First-principles data

At the transition-state theory on ωB97M-V//r2SCAN+rVV10 with a CCSD(T) cluster correction level, the reaction N-H* + SiMe3(NMe2) → N-SiMe2(NMe2)* + CH4 (first ligand exchange) on (0001) surface of β-Si3N4 covered by 6.0 NH2 and 6.0 NH per nm² (1.50 nm² surface cell) (remark: r2SCAN+rVV10 missed its lab check on barriers) shows a common logarithm of the rate constant in s⁻¹ for the adsorbed reactant to cross the barrier at 100 °C of -22.1, a common logarithm of the rate constant in s⁻¹ for the adsorbed reactant to cross the barrier at 200 °C of -15.2, a common logarithm of the rate constant in s⁻¹ for the adsorbed reactant to cross the barrier at 300 °C of -10.7 and a common logarithm of the rate constant in s⁻¹ for the adsorbed reactant to cross the barrier at 400 °C of -7.5.
According to transition-state theory on RPBE//r2SCAN+rVV10, the reaction H* + H* → H2(g) (recombinative desorption) at two bonded surface atoms (Ga-H and N-H) on biaxially strained GaN(10-10) (−3.0% in plane, otherwise clean) (1.24 nm² surface cell) (remark: r2SCAN+rVV10 missed its lab check on barriers) has a log10(k/s⁻¹) at 700 °C of 1.1, a log10(k/s⁻¹) at 900 °C of 3.3 and a log10(k/s⁻¹) at 1100 °C of 4.8.
At the transition-state theory on rev-vdW-DF2//r2SCAN+rVV10 level, the reaction Cl* + H* → HCl(g) (recombinative desorption) at the two atoms of one dimer (Ge-Cl and Ge-H) on otherwise clean Si(001)-2×1, with its top two layers of Ge (2.36 nm² surface cell) (remark: r2SCAN+rVV10 missed its lab check on barriers; the products lie above the transition state) shows a log10(k/s⁻¹) at 400 °C of 3.0, a log10(k/s⁻¹) at 600 °C of 5.3, a log10(k/s⁻¹) at 800 °C of 6.8 and a log10(k/s⁻¹) at 1000 °C of 7.8.
According to transition-state theory on r2SCAN+rVV10, the etch step (*Si)2Si(OH)2 + H2O(g) + H2O(g) → (*Si)Si(OH)3 + *SiH + H2O(g) (H2O breaking the Si-Si back bond, with a second H2O as the proton's relay; once the site has reacted with 1 H2O) on Si(100)(2×1)-H, one H atop each dimer atom (1.18 nm² surface cell) (remark: this method missed its lab check on barriers) has a lg(k/s⁻¹) at 25 °C, reactant already adsorbed of -11.7, a lg(k/s⁻¹) at 250 °C, reactant already adsorbed of -2.0 and a lg(k/s⁻¹) at 600 °C, reactant already adsorbed of 3.2.
According to transition-state theory on HSE06-D3(BJ)//r2SCAN+rVV10, the etch step (*Ge)(*GeH)2GeH + HF(g) + HF(g) → (*Ge)(*GeH)2GeF + HF(g) + H2(g) (HF replacing H, with a second HF as the proton's relay) on Ge(110) with a monolayer of H (one on each outermost Ge atom) (1.36 nm² surface cell) (remark: r2SCAN+rVV10 missed its lab check on barriers) has a log10 of the rate constant in s⁻¹ for passage from the adsorbed state through the TS at 25 °C of -10.9, a log10 of the rate constant in s⁻¹ for passage from the adsorbed state through the TS at 250 °C of -1.3 and a log10 of the rate constant in s⁻¹ for passage from the adsorbed state through the TS at 600 °C of 3.8.
At the transition-state theory on HSE06-D3(BJ)//r2SCAN+rVV10 level, the ligand transfer F* + AlCl(CH3)2 → Cl* + AlF(CH3)2, which hands Cl to a top Zn atom (originally bonded to 5 F) on (110) facet of ZnF2 (1.65 nm² surface cell) (remark: r2SCAN+rVV10 missed its lab check on barriers; a higher saddle may lie on the way; a lower path may exist; the products lie above the transition state) shows a lg(k/s⁻¹) at 150 °C, reactant already adsorbed of 7.2, a lg(k/s⁻¹) at 250 °C, reactant already adsorbed of 8.2 and a lg(k/s⁻¹) at 350 °C, reactant already adsorbed of 8.8.
At the transition-state theory on rev-vdW-DF2//r2SCAN+rVV10 level, the reaction PH3(g) → PH2* + H* (dissociative adsorption) at the two atoms of one dimer (bare Si and bare Si) on (2×1) structure of the clean Si0.75Ge0.25(001) surface (2.41 nm² surface cell) (remark: r2SCAN+rVV10 missed its lab check on barriers; one random arrangement of the alloy) shows a common logarithm of the rate constant in s⁻¹ for the adsorbed reactant to cross the barrier at 800 °C of 8.9 and a common logarithm of the rate constant in s⁻¹ for the adsorbed reactant to cross the barrier at 1000 °C of 9.5.
According to transition-state theory on rev-vdW-DF2//r2SCAN+rVV10, the reaction P (second layer) + Si (top layer) → P (top layer) + Si (second layer) (direct exchange between the top two layers; the two bonded atoms swap places directly, with no adatom or vacancy to help) on clean Si(001)-(2×1) under +3.0% biaxial strain (2.51 nm² surface cell) (remark: not checked against measurements; a bare dimer is flat rather than buckled in some state; on this stretched face a flat dimer may be lower) has a log10(k/s⁻¹) at 400 °C of 3.5, a log10(k/s⁻¹) at 600 °C of 5.7, a log10(k/s⁻¹) at 800 °C of 7.0 and a log10(k/s⁻¹) at 1000 °C of 7.9.
At the transition-state theory on RPBE//r2SCAN+rVV10 level, the etch step *ReF + *F → ReF2(g) (the Re is an adatom, and takes F from the terrace) on Re(0001) with a terrace F coverage of 3.8 nm⁻² (1.05 nm² surface cell) (remark: not checked against measurements; the products lie above the transition state) shows a log10(k/s⁻¹) for barrier crossing at 25 °C of 6.1, a log10(k/s⁻¹) for barrier crossing at 250 °C of 9.0 and a log10(k/s⁻¹) for barrier crossing at 600 °C of 10.6.
According to transition-state theory on RPBE//r2SCAN+rVV10, the reaction SiH3* + H* → SiH2* + H2(g) (elimination from an adsorbed fragment; the group's H leaves with the other site's H, and its Si atom bonds to that site) at an atom of a step's edge and the lower terrace's nearest (C-SiH3 and Si-H) on otherwise H-covered 4H-SiC(0001) with bilayer steps (2.62 nm² cell) (remark: not checked against measurements; a lower path may exist) has a log10 of the rate constant in s⁻¹ from the start of the path at 1100 °C of 3.1, a log10 of the rate constant in s⁻¹ from the start of the path at 1350 °C of 4.6 and a log10 of the rate constant in s⁻¹ from the start of the path at 1600 °C of 5.8.
According to transition-state theory on HSE06-D3(BJ)//r2SCAN+rVV10, the reaction O-AlMe(OiPr)* → O-AlHMe* + Me2C=O (β-hydride elimination; following O-H* + AlMe2(OiPr) → O-AlMe(OiPr)* + CH4; the grafted Al is bonded to one O and one OH of the surface) on α-cristobalite SiO2(101) with 4.9 single Si-OH groups per nm² (1.63 nm² surface cell) (remark: not checked against measurements; a higher saddle may lie on the way; the products lie above the transition state) has a log10(k/s⁻¹) at 100 °C of -17.6, a log10(k/s⁻¹) at 200 °C of -11.0, a log10(k/s⁻¹) at 300 °C of -6.7 and a log10(k/s⁻¹) at 400 °C of -3.7.
According to transition-state theory on r2SCAN+rVV10, the ligand transfer F* + AlCl(CH3)2 → Cl* + AlF(CH3)2, which hands Cl to a top Hf atom (originally bonded to 5 F and 1 O) on amorphous HfO2 with 6.7 F per nm² (1.19 nm² cell) (remark: this method missed its lab check on barriers; a higher saddle may lie on the way; a lower path may exist; one patch of a glass that a learned potential made; the barrier may be largely the molecule's release from another site; the products lie above the transition state; the surface is metastable, as it has a lower form) has a lg(k/s⁻¹) at 150 °C, reactant already adsorbed of 4.0, a lg(k/s⁻¹) at 250 °C, reactant already adsorbed of 5.6 and a lg(k/s⁻¹) at 350 °C, reactant already adsorbed of 6.7.
According to transition-state theory on rev-vdW-DF2//r2SCAN+rVV10, the reaction SiH3CH3(g) → SiH2CH3* + H* (dissociative adsorption) at the two atoms of one dimer (bare Si and bare Si) on clean Si(001)-2×1, with one Ga atom just under the site (2.36 nm² cell) (remark: r2SCAN+rVV10 missed its lab check on barriers) has a common logarithm of the rate constant in s⁻¹ for the adsorbed reactant to cross the barrier at 800 °C of 10.3 and a common logarithm of the rate constant in s⁻¹ for the adsorbed reactant to cross the barrier at 1000 °C of 10.6.
At the transition-state theory on ωB97M-V//r2SCAN+rVV10 level, the reaction O-ZnEt* + H2O → O-Zn(OH)* + C2H6 (co-reactant's ligand exchange; following O-H* + ZnEt2 → O-ZnEt* + C2H6; the grafted Zn is bonded to one O and one OH of the surface) on hydroxylated cubic bixbyite In2O3(111) with 3.4 bridging OH groups per nm² (1.78 nm² surface cell) (remark: r2SCAN+rVV10 missed its lab check on barriers) shows a common logarithm of the rate constant in s⁻¹ for the adsorbed reactant to cross the barrier at 400 °C of 3.5.
According to transition-state theory on ωB97M-V//r2SCAN+rVV10, the reaction O-H* + Ti(OiPr)4 → O-Ti(OiPr)3* + iPrOH (first ligand exchange) on (0001)-oriented α-Al2O3 with a hydroxylated surface, 15.3 bridge-bonded OH per nm² (1.37 nm² surface cell) (remark: r2SCAN+rVV10 missed its lab check on barriers) has a common logarithm of the rate constant in s⁻¹ for the adsorbed reactant to cross the barrier at 100 °C of -0.1, a common logarithm of the rate constant in s⁻¹ for the adsorbed reactant to cross the barrier at 200 °C of 2.6, a common logarithm of the rate constant in s⁻¹ for the adsorbed reactant to cross the barrier at 300 °C of 4.4 and a common logarithm of the rate constant in s⁻¹ for the adsorbed reactant to cross the barrier at 400 °C of 5.6.
At the transition-state theory on ωB97M-V//r2SCAN+rVV10 level, the ligand transfer F* + GaCl3 → Cl* + GaFCl2, which hands Cl to a top Ga atom (originally bonded to 3 F and 2 O) on fluorinated β-Ga2O3(010), with 11.6 F per nm² (1.37 nm² cell) (remark: r2SCAN+rVV10 missed its lab check on barriers; a higher saddle may lie on the way; a lower path may exist; the products lie above the transition state; the surface is metastable, as it has a lower form) shows a lg(k/s⁻¹) at 150 °C, reactant already adsorbed of 4.6, a lg(k/s⁻¹) at 250 °C, reactant already adsorbed of 6.2 and a lg(k/s⁻¹) at 350 °C, reactant already adsorbed of 7.3.
According to transition-state theory on r2SCAN+rVV10, the reaction EtSH → SEt* + H* (dissociative adsorption) on bare Cu(111) (0.88 nm² cell) (remark: this method missed its lab check on barriers) has a common logarithm of the rate constant in s⁻¹ for the adsorbed reactant to cross the barrier at 100 °C of 9.4, a common logarithm of the rate constant in s⁻¹ for the adsorbed reactant to cross the barrier at 200 °C of 10.1, a common logarithm of the rate constant in s⁻¹ for the adsorbed reactant to cross the barrier at 300 °C of 10.6 and a common logarithm of the rate constant in s⁻¹ for the adsorbed reactant to cross the barrier at 400 °C of 11.0.
According to transition-state theory on RPBE//r2SCAN+rVV10, the etch step *RhF + *F → RhF2(g) (the Rh is an adatom, and takes F from the terrace) on Rh(111) with 4.0 F per nm² on its terrace (0.99 nm² cell) (remark: not checked against measurements; its electronic state is in doubt; r2SCAN+rVV10's magnetism here may be an artefact; the products lie above the transition state; the saddle may be that of another motion) has a log10(k/s⁻¹) for barrier crossing at 25 °C of 10.2, a log10(k/s⁻¹) for barrier crossing at 250 °C of 11.2 and a log10(k/s⁻¹) for barrier crossing at 600 °C of 11.7.
At the transition-state theory on RPBE//r2SCAN+rVV10 level, the reaction O-Hf(NEtMe)3* + H2O → O-Hf(NEtMe)2(OH)* + HNEtMe (co-reactant's ligand exchange; following O-H* + Hf(NEtMe)4 → O-Hf(NEtMe)3* + HNEtMe; the grafted Hf is bonded to one O and one OH of the surface) on non-crystalline Ta2O5 with 4.7 surface OH per nm² (1.27 nm² surface cell) (remark: r2SCAN+rVV10 missed its lab check on barriers; a barrierless path may exist; a higher saddle may lie on the way; one patch of a glass that a learned potential made) shows a common logarithm of the rate constant in s⁻¹ for the adsorbed reactant to cross the barrier at 300 °C of 7.9 and a common logarithm of the rate constant in s⁻¹ for the adsorbed reactant to cross the barrier at 400 °C of 8.5.
At the transition-state theory on r2SCAN+rVV10 level, the reaction PH3(g) → PH2* + H* (dissociative adsorption) at the two atoms of one dimer (bare Si and bare Si) on clean Si0.25Ge0.75(001)-(2×1) strained to Si (−3.0%) (2.36 nm² surface cell) (remark: this method missed its lab check on barriers; one random arrangement of the alloy) shows a common logarithm of the rate constant in s⁻¹ for the adsorbed reactant to cross the barrier at 300 °C of 6.9, a common logarithm of the rate constant in s⁻¹ for the adsorbed reactant to cross the barrier at 400 °C of 7.7 and a common logarithm of the rate constant in s⁻¹ for the adsorbed reactant to cross the barrier at 500 °C of 8.3.